Al(CH2CHCH2)I* → Al(CH2CHCH2)* + I* on the Al-terminated NiAl(100) surface by harmonic transition-state theory on RPBE//rev-vdW-DF2 -> log₁₀ of the forward rate constant kf (s⁻¹) at 200 °C 10.8, log₁₀ of the forward rate constant kf (s⁻¹) at 300 °C 11.0, log₁₀ of the forward rate constant kf (s⁻¹) at 400 °C 11.2, log10 of the reverse rate constant in s⁻¹ at 300 °C, per site at unit coverages 8.8
the reaction Rh(acac)(cod)* + H* → Rh(cod)* + Hacac* on Rh(111) precovered with 5.1 H per nm², 1.57 nm² cell, Hacac: acetylacetone (enol), acac: acetylacetonate, cod: 1,5-cyclooctadiene by harmonic transition-state theory on optB88-vdW//rev-vdW-DF2 (remark: the same calculation in rev-vdW-DF2 missed its lab check on clean surfaces' barriers; a lower path, on which other bonds change too, may exist; may be too fast, as any rise to the separated fragments isn't counted) -> log10(kf/s⁻¹) at 200 °C, per site at unit coverages 1.7, log10(kf/s⁻¹) at 300 °C, per site at unit coverages 4.0, log10(kf/s⁻¹) at 400 °C, per site at unit coverages 5.6
reaction Cu(Me-amd)* → Cu* + Me-amd* on Al-terminated θ-CuAl2(001), Me-amd: N,N'-dimethylacetamidinate by harmonic transition-state theory on RPBE//rev-vdW-DF2 (remark: the saddle has no imaginary mode on a rigid slab) -> log₁₀ of the forward rate constant kf (s⁻¹) at 200 °C 7.8, log₁₀ of the forward rate constant kf (s⁻¹) at 300 °C 8.6, log₁₀ of the forward rate constant kf (s⁻¹) at 400 °C 9.1
oxygen transfer to the surface (MoO2Br2* → MoOBr2* + O*) on Si-terminated Mo3Si(110) with an initial Si adatom density of 8.9 nm⁻², 1.35 nm² of surface per periodic cell by harmonic transition-state theory on r2SCAN+rVV10//rev-vdW-DF2 (remark: the same calculation in rev-vdW-DF2 missed its lab check on clean surfaces' barriers; may be too fast, as any rise to the separated fragments isn't counted) -> log₁₀ of the forward rate constant kf (s⁻¹) at 200 °C 8.9, log₁₀ of the forward rate constant kf (s⁻¹) at 300 °C 9.6, log₁₀ of the forward rate constant kf (s⁻¹) at 400 °C 10.1, log10 γ at 300 °C, γ = reaction probability per gas-surface collision 0.0
reaction Ir(cod)(Cp)* → Ir(cyclo[CCH2CH2CHCHCH2CH2CH])(Cp)* + H* on Ir(111) precovered with 7.4 O per nm², 1.61 nm² cell, cod: 1,5-cyclooctadiene by harmonic transition-state theory on r2SCAN+rVV10//rev-vdW-DF2 (remark: the same calculation in rev-vdW-DF2 missed its lab check on clean surfaces' barriers; the barrier may be too high, as the path starts above the reactants' lowest state; may be too fast, as any rise to the separated fragments isn't counted) -> log₁₀ of the forward rate constant kf (s⁻¹) at 200 °C 0.9, log₁₀ of the forward rate constant kf (s⁻¹) at 300 °C 3.1, log₁₀ of the forward rate constant kf (s⁻¹) at 400 °C 4.7
SiH3SiHSiH3* → SiH3SiH* + SiH3* on Si-terminated Mo5Si3(110) by harmonic transition-state theory on rev-vdW-DF2 (remark: this method missed its lab check on barriers) -> log₁₀ of the forward rate constant kf (s⁻¹) at 200 °C 8.6, log₁₀ of the forward rate constant kf (s⁻¹) at 300 °C 9.3, log₁₀ of the forward rate constant kf (s⁻¹) at 400 °C 9.8, log10 of the reverse rate constant in s⁻¹ at 300 °C, per site at unit coverages 2.0
surface reaction SiI2CH3_ads → CH3_ads + SiI2_ads at the Si/Ti-terminated (0001) surface of Ti5Si3 by harmonic transition-state theory on optB88-vdW//rev-vdW-DF2 (remark: the same calculation in rev-vdW-DF2 missed its lab check on barriers; the program warned about an electronic state) -> log₁₀ of the forward rate constant kf (s⁻¹) at 200 °C -2.3, log₁₀ of the forward rate constant kf (s⁻¹) at 300 °C 0.4, log₁₀ of the forward rate constant kf (s⁻¹) at 400 °C 2.4, log10 of the reverse rate constant in s⁻¹ at 300 °C, per site at unit coverages -4.5
HCOOH* dissociation to CHOH* and O* on the PhEt-covered Ru(10-15) surface (1.8 PhEt/nm²), 1.69 nm² cell, PhEt: ethylbenzene by harmonic transition-state theory on RPBE//rev-vdW-DF2 (remark: an adsorbed state may be short-lived) -> log₁₀ of the forward rate constant kf (s⁻¹) at 200 °C 3.0, log₁₀ of the forward rate constant kf (s⁻¹) at 300 °C 4.6, log₁₀ of the forward rate constant kf (s⁻¹) at 400 °C 5.8
reaction Rh(CH2CHCH2)(CO)2* → Rh(CO)2* + CH2CHCH2* on Si-terminated MnP-type RhSi(011) (axes b < a < c) precovered with 3.8 N(CH3)2 per nm², 1.58 nm² of surface per periodic cell by harmonic transition-state theory on r2SCAN+rVV10//rev-vdW-DF2 (remark: the same calculation in rev-vdW-DF2 missed its lab check on clean surfaces' barriers; the saddle is mainly another motion than the bond's breaking; may be too fast, as any rise to the separated fragments isn't counted) -> log₁₀ of the forward rate constant kf (s⁻¹) at 200 °C 6.0, log₁₀ of the forward rate constant kf (s⁻¹) at 300 °C 7.5, log₁₀ of the forward rate constant kf (s⁻¹) at 400 °C 8.5, log10(sr) at 300 °C, with sr the reactive sticking coefficient without blocking by the layer 0.0
surface step AlH(CH3)2(ads) → AlH(CH3)(ads) + CH3(ads) on Al/Co-terminated CoAl(110) with a preadsorbed CO coverage of 6.6 nm⁻², 0.91 nm² of surface per periodic cell by harmonic transition-state theory on r2SCAN+rVV10//rev-vdW-DF2 (remark: the same calculation in rev-vdW-DF2 missed its lab check on clean surfaces' barriers; the energy of spin polarization is rev-vdW-DF2's; the layer rearranges into a higher form than its reference, and a lower one may exist; the slab's lower magnetic state isn't used) -> log₁₀ of the forward rate constant kf (s⁻¹) at 200 °C 3.3, log₁₀ of the forward rate constant kf (s⁻¹) at 300 °C 4.8, log₁₀ of the forward rate constant kf (s⁻¹) at 400 °C 5.8, log10 of the reverse rate constant in s⁻¹ at 300 °C, per site at unit coverages -0.3, log10(sr) at 300 °C, with sr the reactive sticking coefficient without blocking by the layer 0.0
reaction MoO2(acac)2* → MoO(acac)2* + O* on Mo(110) precovered with 5.7 CH3 per nm², 1.75 nm² cell, acac: acetylacetonate by harmonic transition-state theory on optB88-vdW//rev-vdW-DF2 (remark: the same calculation in rev-vdW-DF2 missed its lab check on clean surfaces' barriers; no saddle, and the path may rise further; may be too fast, as any rise to the separated fragments isn't counted) -> log₁₀ of the forward rate constant kf (s⁻¹) at 200 °C 9.0, log₁₀ of the forward rate constant kf (s⁻¹) at 300 °C 9.6, log₁₀ of the forward rate constant kf (s⁻¹) at 400 °C 10.1, log10(sr) at 300 °C, with sr the reactive sticking coefficient without blocking by the layer 0.0
AlI2* → AlI* + I* on the Al-terminated Ni2Al3(10-11) surface by harmonic transition-state theory on optB88-vdW//rev-vdW-DF2 (remark: the same calculation in rev-vdW-DF2 missed its lab check on barriers) -> log₁₀ of the forward rate constant kf (s⁻¹) at 200 °C 10.5, log₁₀ of the forward rate constant kf (s⁻¹) at 300 °C 10.8, log₁₀ of the forward rate constant kf (s⁻¹) at 400 °C 11.0, log10 of the reverse rate constant in s⁻¹ at 300 °C, per site at unit coverages 6.3
the reaction SiCl4* → SiCl3* + Cl* on Ni-terminated δ-Ni2Si(100) (axes b < a < c) precovered with 5.7 CO per nm², 1.05 nm² cell by harmonic transition-state theory on rev-vdW-DF2 (remark: this method missed its lab check on clean surfaces' barriers; the layer rearranges into a higher form than its reference, and a lower one may exist; may be too fast, as any rise to the separated fragments isn't counted) -> log₁₀ of the forward rate constant kf (s⁻¹) at 200 °C 5.0, log₁₀ of the forward rate constant kf (s⁻¹) at 300 °C 6.2, log₁₀ of the forward rate constant kf (s⁻¹) at 400 °C 7.0
reaction Si2H6* → 2 SiH3* on Si-terminated tetragonal MoSi2(112) precovered with 19.4 Mo per nm², 1.24 nm² of surface per periodic cell by harmonic transition-state theory on rev-vdW-DF2 (remark: this method missed its lab check on clean surfaces' barriers; the surface itself rearranges; the layer rearranges into a lower form than its reference; an adsorbed state may be short-lived; it may split as it lands; the path may rise further; only an estimate, as no saddle converged; further bonds break past the saddle) -> log₁₀ of the forward rate constant kf (s⁻¹) at 200 °C 9.5, log₁₀ of the forward rate constant kf (s⁻¹) at 300 °C 9.8, log₁₀ of the forward rate constant kf (s⁻¹) at 400 °C 10.0
reaction Ti(N(CH3)2)(NH3)(Cp)* → Ti(N(CH3)2)(Cp)* + NH3* on N/Ti-terminated TiN(100) by harmonic transition-state theory on optB88-vdW//rev-vdW-DF2 (remark: the same calculation in rev-vdW-DF2 missed its lab check on barriers) -> log₁₀ of the forward rate constant kf (s⁻¹) at 200 °C 12.4, log₁₀ of the forward rate constant kf (s⁻¹) at 300 °C 12.4, log₁₀ of the forward rate constant kf (s⁻¹) at 400 °C 12.5, log10 of the reverse rate constant in s⁻¹ at 300 °C, per site at unit coverages 7.8
elementary step Si3H8* → SiH3SiH2* + SiH3* on the Co/Si termination of CoSi(100) in the presence of 13.7 preadsorbed Si atoms/nm², 1.17 nm² of surface per periodic cell by harmonic transition-state theory on RPBE//rev-vdW-DF2 (remark: the reactant is unbound in this method, so this means little) -> log₁₀ of the forward rate constant kf (s⁻¹) at 200 °C -0.8, log₁₀ of the forward rate constant kf (s⁻¹) at 300 °C 1.5, log₁₀ of the forward rate constant kf (s⁻¹) at 400 °C 3.1
dissociation of adsorbed Ta(CH3)NCl2 into adsorbed Ta(CH3)Cl2 and adsorbed N on the N-terminated (10-11) surface of ε-TaN by harmonic transition-state theory on optB88-vdW//rev-vdW-DF2 (remark: the same calculation in rev-vdW-DF2 missed its lab check on barriers; the saddle has no imaginary mode on a rigid slab) -> log₁₀ of the forward rate constant kf (s⁻¹) at 200 °C -0.8, log₁₀ of the forward rate constant kf (s⁻¹) at 300 °C 1.4, log₁₀ of the forward rate constant kf (s⁻¹) at 400 °C 2.9, log10 of the reverse rate constant in s⁻¹ at 300 °C, per site at unit coverages 8.0
surface reaction Hf(NH2)(HI)I3_ads → Hf(NH2)I3_ads + HI_ads at the Hf/N-terminated (100) surface of HfN by harmonic transition-state theory on rev-vdW-DF2 (remark: this method missed its lab check on barriers; freeing the products takes more than this barrier; only an estimate, as no saddle converged; a reactant or product has no intact minimum) -> log₁₀ of the forward rate constant kf (s⁻¹) at 200 °C 10.8, log₁₀ of the forward rate constant kf (s⁻¹) at 300 °C 11.1, log₁₀ of the forward rate constant kf (s⁻¹) at 400 °C 11.3
the reaction CH3C(CH3)CH3* → CH3C(CH2)CH3* + H* on Si-terminated tetragonal WSi2(112) precovered with 14.5 Si per nm², 1.24 nm² cell by harmonic transition-state theory on r2SCAN+rVV10//rev-vdW-DF2 (remark: the same calculation in rev-vdW-DF2 missed its lab check on clean surfaces' barriers; the surface itself rearranges; the layer rearranges into a lower form than its reference; an adsorbed state may be short-lived; the search may have missed a lower arrangement of the layer) -> log₁₀ of the forward rate constant kf (s⁻¹) at 200 °C -6.0, log₁₀ of the forward rate constant kf (s⁻¹) at 300 °C -2.6, log₁₀ of the forward rate constant kf (s⁻¹) at 400 °C -0.2
the reaction AlH(CH3)2* → Al(CH3)2* + H* on Al/Sc-terminated Al3Sc(111) precovered with 8.6 CH3 per nm², 1.16 nm² cell by harmonic transition-state theory on rev-vdW-DF2 (remark: this method missed its lab check on clean surfaces' barriers) -> log₁₀ of the forward rate constant kf (s⁻¹) at 200 °C 2.1, log₁₀ of the forward rate constant kf (s⁻¹) at 300 °C 3.8, log₁₀ of the forward rate constant kf (s⁻¹) at 400 °C 4.9, log10 of the reverse rate constant in s⁻¹ at 300 °C, per site at unit coverages 5.0, log10(sr) at 300 °C, with sr the reactive sticking coefficient without blocking by the layer -8.4
reaction NiCp(NO)* + H* → Ni(NO)* + CpH* on Ni/Si-terminated NiSi(010) (axes b < a < c) by harmonic transition-state theory on rev-vdW-DF2 (remark: this method missed its lab check on barriers; the path may rise further; only an estimate, as no saddle converged) -> log10(kf/s⁻¹) at 200 °C, per site at unit coverages -1.8, log10(kf/s⁻¹) at 300 °C, per site at unit coverages 0.7, log10(kf/s⁻¹) at 400 °C, per site at unit coverages 2.5, log10 of the reverse rate constant in s⁻¹ at 300 °C, per site at unit coverages -1.6
the reaction Co(CH3C(O)CC(CH3)O)(acac)2* → Co(acac)2* + CH3C(O)CC(CH3)O* on Co/Si-terminated CoSi2(110), acac: acetylacetonate by harmonic transition-state theory on r2SCAN+rVV10//rev-vdW-DF2 (remark: the same calculation in rev-vdW-DF2 missed its lab check on barriers; the barrier may be too low, as DFT didn't follow the whole path; the saddle is mainly another motion than the bond's breaking) -> log₁₀ of the forward rate constant kf (s⁻¹) at 200 °C 11.0, log₁₀ of the forward rate constant kf (s⁻¹) at 300 °C 11.3, log₁₀ of the forward rate constant kf (s⁻¹) at 400 °C 11.5
conversion of surface-bound cyclo[CCH2CH2CHCCHCH2CH] to cyclo[CCHCH2CHCCHCH2CH] by O adatoms, with OH* as co-product, on Pt(111) by harmonic transition-state theory on rev-vdW-DF2 (remark: this method missed its lab check on barriers) -> log10(kf/s⁻¹) at 200 °C, per site at unit coverages -0.1, log10(kf/s⁻¹) at 300 °C, per site at unit coverages 2.3, log10(kf/s⁻¹) at 400 °C, per site at unit coverages 3.9, log10 of the reverse rate constant in s⁻¹ at 300 °C, per site at unit coverages 1.5
the reaction Rh(CH2CHCH2)(CO)2* → Rh(CH2CHCH2)(CO)* + CO* on Al/Rh-terminated RhAl(110) precovered with 4.0 Al(CH3) per nm², 1.01 nm² cell by harmonic transition-state theory on rev-vdW-DF2 (remark: this method missed its lab check on clean surfaces' barriers; an adsorbed state may be short-lived) -> log₁₀ of the forward rate constant kf (s⁻¹) at 200 °C 12.0, log₁₀ of the forward rate constant kf (s⁻¹) at 300 °C 12.1, log₁₀ of the forward rate constant kf (s⁻¹) at 400 °C 12.3
the reaction AlH2(CH3)* → AlH(CH3)* + H* on Al/Cu-terminated η2-CuAl(001) (axes b < c < a) by harmonic transition-state theory on RPBE//rev-vdW-DF2 -> log₁₀ of the forward rate constant kf (s⁻¹) at 200 °C 7.2, log₁₀ of the forward rate constant kf (s⁻¹) at 300 °C 8.3, log₁₀ of the forward rate constant kf (s⁻¹) at 400 °C 9.1, log10 of the reverse rate constant in s⁻¹ at 300 °C, per site at unit coverages 8.8, log10 γ at 300 °C, γ = reaction probability per gas-surface collision 0.0
surface reaction CH2C(C)O_ads → CHC(C)O_ads + H_ads on RuAl(110), Al/Ru termination by harmonic transition-state theory on rev-vdW-DF2 (remark: this method missed its lab check on barriers) -> log₁₀ of the forward rate constant kf (s⁻¹) at 200 °C 2.3, log₁₀ of the forward rate constant kf (s⁻¹) at 300 °C 4.1, log₁₀ of the forward rate constant kf (s⁻¹) at 400 °C 5.5, log10 of the reverse rate constant in s⁻¹ at 300 °C, per site at unit coverages 5.8
SiCl3I(ads) → SiCl2I(ads) + Cl(ads) on C54-TiSi2(131) (Si/Ti termination, a < b < c) by harmonic transition-state theory on r2SCAN+rVV10//rev-vdW-DF2 (remark: the same calculation in rev-vdW-DF2 missed its lab check on barriers; an adsorbate has partly split; it probably has a faster way to split; further bonds break past the saddle) -> log₁₀ of the forward rate constant kf (s⁻¹) at 200 °C 11.3, log₁₀ of the forward rate constant kf (s⁻¹) at 300 °C 11.5, log₁₀ of the forward rate constant kf (s⁻¹) at 400 °C 11.6
SiH3Cl* dissociating into SiH3* and Cl* on Ru/Si-terminated RuSi (CsCl type) (110) precovered with 6.2 CO per square nanometre, 0.97 nm² of surface per periodic cell by harmonic transition-state theory on r2SCAN+rVV10//rev-vdW-DF2 (remark: the same calculation in rev-vdW-DF2 missed its lab check on clean surfaces' barriers; it may split as it lands) -> log₁₀ of the forward rate constant kf (s⁻¹) at 200 °C 2.7, log₁₀ of the forward rate constant kf (s⁻¹) at 300 °C 4.4, log₁₀ of the forward rate constant kf (s⁻¹) at 400 °C 5.6
reaction ZrCp2Cl2* + AlI3* → ZrCp2Cl* + AlClI3* on Al-terminated D023-ZrAl3(110) by harmonic transition-state theory on RPBE//rev-vdW-DF2 (remark: a lower minimum lies just before the saddle; only an estimate, as no saddle converged; further bonds break past the saddle) -> log10(kf/s⁻¹) at 200 °C, per site at unit coverages 5.1, log10(kf/s⁻¹) at 300 °C, per site at unit coverages 6.4, log10(kf/s⁻¹) at 400 °C, per site at unit coverages 7.3
reaction Ir(C2H4)2(Cp)* + H* → Ir(C2H4)2* + CpH* on Si-terminated IrSi(011) (axes b < a < c) by harmonic transition-state theory on RPBE//rev-vdW-DF2 (remark: the path may rise further; the barrier may be far too high, as the path may not begin at the reactant's lowest pose; only an estimate, as no saddle converged) -> log10(kf/s⁻¹) at 200 °C, per site at unit coverages 3.5, log10(kf/s⁻¹) at 300 °C, per site at unit coverages 5.5, log10(kf/s⁻¹) at 400 °C, per site at unit coverages 7.0, log10 of the reverse rate constant in s⁻¹ at 300 °C, per site at unit coverages -12.3
F transfer to the surface (SiF4* → SiF3* + F*) on the Si-terminated TaSi2(10-12) slab with a preadsorbed Cl layer of 3.9 atoms nm⁻², 1.53 nm² of surface per periodic cell by harmonic transition-state theory on rev-vdW-DF2 (remark: this method missed its lab check on clean surfaces' barriers) -> log₁₀ of the forward rate constant kf (s⁻¹) at 200 °C 6.1, log₁₀ of the forward rate constant kf (s⁻¹) at 300 °C 7.0, log₁₀ of the forward rate constant kf (s⁻¹) at 400 °C 7.7, log10 of the reverse rate constant in s⁻¹ at 300 °C, per site at unit coverages 3.8, log10(sr) at 300 °C, with sr the reactive sticking coefficient without blocking by the layer -5.7
the reaction SiBr3CH3* → SiBr2CH3* + Br* on Si-terminated ZrSi2(021) (axes c < a < b) by harmonic transition-state theory on rev-vdW-DF2 (remark: this method missed its lab check on barriers; the saddle is mainly another motion than the bond's breaking) -> log₁₀ of the forward rate constant kf (s⁻¹) at 200 °C 10.4, log₁₀ of the forward rate constant kf (s⁻¹) at 300 °C 10.7, log₁₀ of the forward rate constant kf (s⁻¹) at 400 °C 10.9, log10 of the reverse rate constant in s⁻¹ at 300 °C, per site at unit coverages -4.3, log10 γ at 300 °C, γ = reaction probability per gas-surface collision -2.1